## second transition state in the aqueous cleavage of the Sb-O bond of Sb(OH)2-OSb(OH)2 (a cluster model of the native oxide of a III-V compound of Sb) by acid hydrolysis with H3O⁺, 3 further explicit waters, etchant at 1 mol/L, associative path; at this point: H transfer
ωB97M-V/SMD//B3LYP-D4 results
Sb-O WBO (bond to leaving group): 0.61
IAO atomic charge at the Sb centre: 1.63 e
net atomic charge of the leaving O from IAO population analysis: -0.91 e

## first intermediate in the aqueous cleavage of the Sb-O bond of Sb(OH)2-OSb(OH)2 (a cluster model of the native oxide of a III-V compound of Sb) by water, 3 further explicit waters, in pure water, associative path; at this point: adduct
ωB97M-V/SMD//B3LYP-D4 results
Sb-O WBO (bond to leaving group): 0.69
IAO atomic charge at the Sb centre: 1.60 e
net atomic charge of the leaving O from IAO population analysis: -0.98 e

## the first intermediate in the aqueous cleavage of the Sb-O bond of Sb(OH)2-OSb(OH)2 (a cluster model of the native oxide of a III-V compound of Sb) by HF2⁻, 3 further explicit waters, etchant at 1 mol/L, associative path; at this point: adduct
ωB97M-V/SMD//B3LYP-D4 results
Sb-O WBO (bond to leaving group): 0.62
IAO atomic charge at the Sb centre: 1.60 e
net atomic charge of the leaving O from IAO population analysis: -0.94 e
new-bond Sb–F Wiberg index: 0.18

## the second intermediate in the aqueous cleavage of the Sb-O bond of Sb(OH)2-OSb(OH)2 (a cluster model of the native oxide of a III-V compound of Sb) by HF2⁻, 3 further explicit waters, etchant at 1 mol/L, associative path; at this point: adduct
ωB97M-V/SMD//B3LYP-D4 results
Sb-O WBO (bond to leaving group): 0.30
IAO atomic charge at the Sb centre: 1.64 e
net atomic charge of the leaving O from IAO population analysis: -0.88 e
new-bond Sb–F Wiberg index: 0.43